[DD-PBE0 on HSE06 geometries] α-quartz silica, boron atom occupying a silicon lattice site, charge 0, spin 1/2, about C1 symmetry, nucleus: O with 1 Si at 1.66 Å, with the most spin: isotropic ¹⁷O hyperfine coupling a = -49.8 MHz, axial ¹⁷O hyperfine coupling b (A∥ = a + 2b) = -137 MHz, quadrupole coupling eQVzz/h of ¹⁷O = -16.1 MHz, net spin on the atom (in its Voronoi cell) = 0.952 electrons
[r²SCAN on HSE06 geometries] monoclinic hafnium oxide, nitrogen atom occupying an oxygen lattice site neighboring a fluorine atom occupying an oxygen lattice site, charge +1, spin 1/2, on the O site with 3 Hf at a mean 2.08 Å and the O site with 3 Hf at a mean 2.08 Å, about C1 symmetry, nucleus: O with 3 Hf at 2.04 to 2.14 Å, 2.87 Å from the atom with the most spin (remark: this charge is never the stable one; in a test radical the isotropic part was over 25% off the all-electron value): isotropic ¹⁷O hyperfine coupling a = -9.29 MHz, axial ¹⁷O hyperfine coupling b (A∥ = a + 2b) = -5.42 MHz
[DD-PBE0 on HSE06 geometries] monoclinic zirconia, zirconium-site vacancy, charge -1, spin 1/2, about C1 symmetry, nucleus: O with 2 Zr at 1.92 to 1.97 Å, 2.57 Å from the atom with the most spin (remark: the state is in doubt): isotropic ¹⁷O hyperfine coupling a = -4.17 MHz, axial ¹⁷O hyperfine coupling b (A∥ = a + 2b) = -3.46 MHz, quadrupole coupling eQVzz/h of ¹⁷O = 1.30 MHz, net spin on the atom (in its Voronoi cell) = 0.019 electrons
[PBEsol on HSE06 geometries] wurtzite zinc oxide, nitrogen atom occupying an oxygen lattice site neighboring a fluorine atom occupying an oxygen lattice site, charge +1, spin 1/2, about Cs symmetry, nucleus: O with 4 Zn at 1.93 to 1.98 Å, 3.21 Å from the atom with the most spin, mean of 2 alike: isotropic ¹⁷O hyperfine coupling a = -0.94 MHz, axial ¹⁷O hyperfine coupling b (A∥ = a + 2b) = -2.65 MHz, quadrupole coupling eQVzz/h of ¹⁷O = -0.56 MHz, net spin on the atom (in its Voronoi cell) = 0.015 electrons
[PBEsol on HSE06 geometries] InGaZnO₄ (IGZO) in P2/m, nitrogen interstitial, Ga and Zn ordered in rows, charge +1, spin 1, about Cs symmetry, nucleus: O with 1 Zn at 2.00 Å and 3 In at 2.14 to 2.17 Å, 2.84 Å from the atom with the most spin, mean of 2 alike (remark: this charge is never the stable one): isotropic ¹⁷O hyperfine coupling a = -3.44 MHz, axial ¹⁷O hyperfine coupling b (A∥ = a + 2b) = -2.46 MHz, quadrupole coupling eQVzz/h of ¹⁷O = 0.85 MHz, net spin on the atom (in its Voronoi cell) = 0.035 electrons
[r²SCAN on HSE06 geometries] α-Al2O3 in R-3c, vacancy of Al, charge 0, spin 3/2, about C3 symmetry, nucleus: O with 3 Al at 1.76 to 1.86 Å, 2.81 Å from the atom with the most spin, mean of 3 alike (remark: the ground state is unsure; in a test radical the isotropic part was over 25% off the all-electron value): isotropic ¹⁷O hyperfine coupling a = -2.84 MHz, axial ¹⁷O hyperfine coupling b (A∥ = a + 2b) = -3.81 MHz
[DD-PBE0 on HSE06 geometries] HfZrO₄ (HZO) in Pc, lanthanum atom occupying a hafnium lattice site, polar orthorhombic phase, Hf and Zr in alternate (001) planes, charge +2, spin 3/2, about C1 symmetry, nucleus: O with 1 O at 2.08 Å, 1 Hf at 2.11 Å, 1 Zr at 2.11 Å and 1 La at 2.32 Å, 5.2 Å from the atom with the most spin (remark: a lower, rearranged state exists; the defect's images may have set the spin's place): isotropic ¹⁷O hyperfine coupling a = -18.3 MHz, axial ¹⁷O hyperfine coupling b (A∥ = a + 2b) = -28.1 MHz, quadrupole coupling eQVzz/h of ¹⁷O = -8.70 MHz, net spin on the atom (in its Voronoi cell) = 0.516 electrons
[DD-PBE0 on HSE06 geometries] bixbyite In2O3 in Ia-3, Y on In's site, charge +1, spin 1/2, on the In site with 6 O at a mean 2.19 Å, about C2 symmetry, nucleus: O with 4 In at 2.11 to 2.25 Å, 2.9 Å from the atom with the most spin, mean of 2 alike: isotropic ¹⁷O hyperfine coupling a = 0.05 MHz, axial ¹⁷O hyperfine coupling b (A∥ = a + 2b) = -4.97 MHz, quadrupole coupling eQVzz/h of ¹⁷O = -1.91 MHz, net spin on the atom (in its Voronoi cell) = 0.026 electrons
[DD-PBE0 on HSE06 geometries] hafnon (hafnium silicate), hydrogen interstitial, charge 0, spin 1/2, about C2 symmetry, nucleus: O with 1 Si at 1.64 Å and 2 Hf at 2.12 to 2.29 Å, 1.92 Å from the atom with the most spin, mean of 2 alike (remark: this charge is never the stable one): isotropic ¹⁷O hyperfine coupling a = -53.6 MHz, axial ¹⁷O hyperfine coupling b (A∥ = a + 2b) = -19.9 MHz, quadrupole coupling eQVzz/h of ¹⁷O = -2.70 MHz, net spin on the atom (in its Voronoi cell) = 0.111 electrons
[DD-PBE0 on HSE06 geometries] 4H-silicon carbide, carbon-site vacancy neighboring an oxygen atom occupying a carbon lattice site, 4H polytype, charge -1, spin 1/2, on the hexagonal site of C and the quasi-cubic site of C, about Cs symmetry, nucleus: O with 3 Si at 1.81 to 1.85 Å, part of the defect, 2.83 Å from the atom with the most spin: isotropic ¹⁷O hyperfine coupling a = -73.6 MHz, axial ¹⁷O hyperfine coupling b (A∥ = a + 2b) = -1.38 MHz, quadrupole coupling eQVzz/h of ¹⁷O = 6.65 MHz, net spin on the atom (in its Voronoi cell) = 0.030 electrons
[HSE06] rutile germanium dioxide in P4₂/mnm, aluminum atom occupying a germanium lattice site, charge 0, spin 1/2, about Cs symmetry, nucleus: O with 1 Al at 1.97 Å and 2 Ge at 1.98 to 2.02 Å, with the most spin: isotropic ¹⁷O hyperfine coupling a = -54.5 MHz, axial ¹⁷O hyperfine coupling b (A∥ = a + 2b) = -120 MHz, quadrupole coupling eQVzz/h of ¹⁷O = -11.0 MHz, field-gradient asymmetry η = 0.35, net spin on the atom (in its Voronoi cell) = 0.786 electrons, net s spin on the atom (in its PAW sphere) = 0.012 electrons
[HSE06] β-gallium oxide in C2/m, carbon atom occupying an oxygen lattice site, charge +1, spin 1/2, on the O site with 3 Ga at a mean 1.87 Å, about Cs symmetry, nucleus: O with 1 C at 1.45 Å and 2 Ga at 1.99 to 2.00 Å, 1.45 Å from the atom with the most spin (remark: this charge is never the stable one): isotropic ¹⁷O hyperfine coupling a = -6.16 MHz, axial ¹⁷O hyperfine coupling b (A∥ = a + 2b) = -11.8 MHz, quadrupole coupling eQVzz/h of ¹⁷O = -7.40 MHz, field-gradient asymmetry η = 0.01, net spin on the atom (in its Voronoi cell) = 0.063 electrons, net s spin on the atom (in its PAW sphere) = 0.001 electrons
[r²SCAN on HSE06 geometries] sinoite (disilicon dinitride oxide), hydrogen interstitial neighboring a fluorine atom occupying an oxygen lattice site, charge -1, spin 1/2, about Cs symmetry, nucleus: O with 2 Si at 1.62 Å, 3.32 Å from the atom with the most spin (remark: this charge is never the stable one; in a test radical the isotropic part was over 25% off the all-electron value): isotropic ¹⁷O hyperfine coupling a = -6.86 MHz, axial ¹⁷O hyperfine coupling b (A∥ = a + 2b) = -2.15 MHz
[r²SCAN on HSE06 geometries] rutile titanium dioxide, iron atom occupying a titanium lattice site, charge +1, spin 3/2, about C2v symmetry, nucleus: O with 3 Ti at 1.93 to 1.98 Å, 3.49 Å from the atom with the most spin, mean of 2 alike (remark: this charge is never the stable one; the ground state is unsure; in a test radical the isotropic part was over 25% off the all-electron value): isotropic ¹⁷O hyperfine coupling a = -0.76 MHz, axial ¹⁷O hyperfine coupling b (A∥ = a + 2b) = -0.43 MHz